Simulation summary

formula & space group & case & theory & remark & result \\
\hline
TlI-type thallium(I) bromide & - & atomically thin sheet, 1 monolayer & r²SCAN+rVV10 & - & E$_{f}$ -1.0 eV per atom \\
AlRh$_{3}$La$_{2}$Si$_{4}$ & P$\bar{4}$m2 & neutral vacant Rh site (5-fold site), 30 atoms/cell & r2SCAN & - & mean outward NN displacement Δr around the defect -0.079 angstrom; maximum change in position of a host atom 0.419 angstrom \\
Hf$_{2}$N (dihafnium nitride) & P$\bar{3}$m1 & (10$\bar{1}$0) facet, 16.7 Å slab & HSE06 & - & near-Fermi-level density of states (DOS, window half-width ≈ 0.2 eV) 0.627 states/eV per atom \\
Nb5Cu4Si4 & I4/m & Pd substituting for Cu, 1 in 12 & SOGGA11 & doubtful: it includes the strain energy of another functional's geometry & substitution energy E$_{sub}$ -0.7 eV \\
Ge7S3Se4 & Cm & neutral S vacancy (site 1 of 3), 42-atom cell, from the pure elements & LDA & doubtful: it includes the strain energy of another functional's geometry & defect formation energy 2.8 eV \\
MoNb$_{4}$S$_{10}$ & R3m & neutral vacant S site (site 1 of 10), 45 atoms/cell & r²SCAN+D3(BJ)-ATM & - & near-Fermi-level density of states (DOS, window half-width ≈ 0.4 eV) 0.526 states/eV per atom \\
Au$_{2}$Sr$_{3}$Ge$_{2}$ & - & (001) thin film, thickness t ≈ 14 Å (ordered-cell indices), Ba substitution at the outermost Sr sites & PBEsol & - & mean nearest-neighbor separation 2.832 angstrom; distance between the outermost atomic planes 13.05 angstrom; substituent–host NN distance in the slab 3.259 angstrom \\
GaAgP$_{2}$Se$_{5}$S & P1 & - & HSE06+D3 & - & volume per atom 24 Å3/atom \\
AgInS$_{2}$ (silver indium sulfide) & Pmn2$_{1}$ & (1 0 0) facet, 10.3 Å slab & HSE06 & - & electron affinity (EA) 4.4 eV \\
BiMoF$_{6}$ & R$\bar{3}$ & substitutional Sb on the Bi site, 1 of 4 replaced & r²SCAN+rVV10 & - & total spin magnetic moment of the cell 12 μ_B; maximum local spin moment 1.981 μ_B \\
ScNbPd6 & P4/mmm & Ni substituting for Pd (next to 4 Nb and 8 Pd), 1 in 24 & r2SCAN & - & unit cell dimension a 3.933 angstrom; lattice constant c 7.920 angstrom; average distance from the dopant site to its 12 nearest neighbors 2.726 angstrom; per-atom volume change ΔV/V$_{0}$ -0.807 % \\
CdIn$_{2}$O$_{4}$ (cadmium indate) & I4$_{1}$/amd & - & HSE06 & - & computed widest band gap in the vicinity of the Fermi level 2.504 eV; computed energy gap between occupied and unoccupied states 2.504 eV \\